Simulation summary

| Compound | Symmetry | Functional | Result |
|---|---|---|---|
| PdCdO3 | #148 | r2SCAN shifted to the HSE06 gap | calculated offset of the absorption onset above the band gap 0.19 eV; direct absorption onset at α = 10 μm⁻¹ 2.74 eV; α_dir(589 nm) 0.00 per μm; η_max of an ideal 0.5 μm thick solar cell (direct transitions only) 9.0 % |
| Cu2BiLaO2Te2 | #99 | r2SCAN shifted to the HSE06 gap | calculated offset of the absorption onset above the band gap 0.08 eV; direct absorption onset at α = 10 μm⁻¹ 1.90 eV; α_dir(589 nm) 14 per μm; η_max of an ideal 0.5 μm thick solar cell (direct transitions only) 20.4 % |
| ScCeRb2S4 | #10 | r2SCAN+rVV10 shifted to the HSE06 gap | calculated offset of the absorption onset above the band gap 0.08 eV; direct absorption onset at α = 10 μm⁻¹ 5.16 eV; α_dir(589 nm) 0.00 per μm; η_max of an ideal 0.5 μm thick solar cell (direct transitions only) 9.4 % |
| MoGa2MnO8 | #65 | r2SCAN+U shifted to the HSE06 gap | calculated offset of the absorption onset above the band gap 0.66 eV; direct absorption onset at α = 10 μm⁻¹ 3.37 eV; α_dir(589 nm) 0.065 per μm; η_max of an ideal 0.5 μm thick solar cell (direct transitions only) 9.8 % |
| NbSrSi2O7 | #5 | r2SCAN shifted to the HSE06 gap | calculated offset of the absorption onset above the band gap 0.14 eV; direct absorption onset at α = 10 μm⁻¹ 2.43 eV; α_dir(589 nm) 0.00 per μm; η_max of an ideal 0.5 μm thick solar cell (direct transitions only) 7.9 % |
| LaAgAsF | P4/nmm | r2SCAN shifted to the HSE06 gap | calculated offset of the absorption onset above the band gap 0.08 eV; direct absorption onset at α = 10 μm⁻¹ 2.12 eV; α_dir(589 nm) 7.4 per μm; η_max of an ideal 0.5 μm thick solar cell (direct transitions only) 9.4 % |
| InMg2AgSe4 | #8 | r2SCAN+rVV10 shifted to the HSE06 gap | calculated offset of the absorption onset above the band gap 0.14 eV; direct absorption onset at α = 10 μm⁻¹ 3.39 eV; α_dir(589 nm) 4.3 per μm; η_max of an ideal 0.5 μm thick solar cell (direct transitions only) 28.0 % |
| Ni5Te2O12 | #5 | r2SCAN+U shifted to the HSE06 gap | calculated offset of the absorption onset above the band gap 0.06 eV; direct absorption onset at α = 10 μm⁻¹ 2.66 eV; α_dir(589 nm) 1.0 per μm; η_max of an ideal 0.5 μm thick solar cell (direct transitions only) 22.5 % |
| UKCs2Se4 | #10 | r2SCAN+rVV10 shifted to the HSE06 gap | calculated offset of the absorption onset above the band gap 0.28 eV; direct absorption onset at α = 10 μm⁻¹ 2.53 eV; α_dir(589 nm) 1.8 per μm; η_max of an ideal 0.5 μm thick solar cell (direct transitions only) 19.1 % |
| GdKTeSe | #160 | r2SCAN+rVV10 shifted to the HSE06 gap | calculated offset of the absorption onset above the band gap 0.34 eV; direct absorption onset at α = 10 μm⁻¹ 2.87 eV; α_dir(589 nm) 0.00 per μm; η_max of an ideal 0.5 μm thick solar cell (direct transitions only) 12.7 % |
| Zn2SrN2 | #164 | r2SCAN shifted to the HSE06 gap | calculated offset of the absorption onset above the band gap 0.03 eV; direct absorption onset at α = 10 μm⁻¹ 3.02 eV; α_dir(589 nm) 5.3 per μm; η_max of an ideal 0.5 μm thick solar cell (direct transitions only) 28.2 % |
| Ga2AuAgO4 | #187 | r2SCAN shifted to the HSE06 gap | calculated offset of the absorption onset above the band gap 2.19 eV; direct absorption onset at α = 10 μm⁻¹ 3.38 eV; α_dir(589 nm) 0.00 per μm; η_max of an ideal 0.5 μm thick solar cell (direct transitions only) 0.8 % |
| Pu2LaN4 | #36 | r2SCAN shifted to the HSE06 gap | calculated offset of the absorption onset above the band gap 0.18 eV; direct absorption onset at α = 10 μm⁻¹ 1.47 eV; α_dir(589 nm) 26 per μm; η_max of an ideal 0.5 μm thick solar cell (direct transitions only) 26.3 % |
| Sr3P4 | #43 | r2SCAN+rVV10 shifted to the HSE06 gap | calculated offset of the absorption onset above the band gap 0.26 eV; direct absorption onset at α = 10 μm⁻¹ 2.01 eV; α_dir(589 nm) 15 per μm; η_max of an ideal 0.5 μm thick solar cell (direct transitions only) 23.5 % |
| AgS3Br | #2 | r2SCAN+rVV10 shifted to the HSE06 gap | calculated offset of the absorption onset above the band gap 0.51 eV; direct absorption onset at α = 10 μm⁻¹ 3.66 eV; α_dir(589 nm) 0.00 per μm; η_max of an ideal 0.5 μm thick solar cell (direct transitions only) 3.9 % |
| CrFrTe2 | #160 | r2SCAN+rVV10 shifted to the HSE06 gap | calculated offset of the absorption onset above the band gap 0.46 eV; direct absorption onset at α = 10 μm⁻¹ 1.58 eV; α_dir(589 nm) 33 per μm; η_max of an ideal 0.5 μm thick solar cell (direct transitions only) 19.6 % |
| Hg4SiS6 | #9 | r2SCAN shifted to the HSE06 gap | calculated offset of the absorption onset above the band gap 0.08 eV; direct absorption onset at α = 10 μm⁻¹ 2.58 eV; α_dir(589 nm) 7.2 per μm; η_max of an ideal 0.5 μm thick solar cell (direct transitions only) 30.6 % |
| IrRuCa2O6 | #12 | r2SCAN shifted to the HSE06 gap | calculated offset of the absorption onset above the band gap 0.28 eV; direct absorption onset at α = 10 μm⁻¹ 1.81 eV; α_dir(589 nm) 16 per μm; η_max of an ideal 0.5 μm thick solar cell (direct transitions only) 23.6 % |
| Ba2Te3O10 | C2/m | r2SCAN shifted to the HSE06 gap | calculated offset of the absorption onset above the band gap 1.31 eV; direct absorption onset at α = 10 μm⁻¹ 3.61 eV; α_dir(589 nm) 0.27 per μm; η_max of an ideal 0.5 μm thick solar cell (direct transitions only) 12.2 % |
| TiLa4O4Se4 | #12 | r2SCAN shifted to the HSE06 gap | calculated offset of the absorption onset above the band gap 0.07 eV; direct absorption onset at α = 10 μm⁻¹ 2.14 eV; η_max of an ideal 0.5 μm thick solar cell (direct transitions only) 29.1 % |
| PtSnTe | Pca21 | r2SCAN shifted to the HSE06 gap+SOC | calculated offset of the absorption onset above the band gap 0.31 eV; direct absorption onset at α = 10 μm⁻¹ 1.10 eV; α_dir(589 nm) 50 per μm; η_max of an ideal 0.5 μm thick solar cell (direct transitions only) 0.7 % |
| CaSc2S4 | Pnma | r2SCAN shifted to the HSE06 gap | calculated offset of the absorption onset above the band gap 0.50 eV; direct absorption onset at α = 10 μm⁻¹ 3.37 eV; α_dir(589 nm) 0.00 per μm; η_max of an ideal 0.5 μm thick solar cell (direct transitions only) 6.7 % |
| orthorhombic Ga2Se3 | #44 | r2SCAN+rVV10 shifted to the HSE06 gap | calculated offset of the absorption onset above the band gap 0.46 eV; direct absorption onset at α = 10 μm⁻¹ 3.43 eV; α_dir(589 nm) 1.1 per μm; η_max of an ideal 0.5 μm thick solar cell (direct transitions only) 18.7 % |
| ZrBi2O5 | #62 | r2SCAN shifted to the HSE06 gap | calculated offset of the absorption onset above the band gap 0.70 eV; direct absorption onset at α = 10 μm⁻¹ 3.66 eV; α_dir(589 nm) 0.00 per μm; η_max of an ideal 0.5 μm thick solar cell (direct transitions only) 3.7 % |